With r²SCAN+rVV10, we obtain for tetragonal ordered LiIn0.5Ga0.5Te2 in I-4 a theoretical energy gap of 2.1 eV.

Calculations on cubic LiSr2NiO6 in Fm-3m with DFT (r2SCAN) yield an average volume per atom of 11 A^3/atom.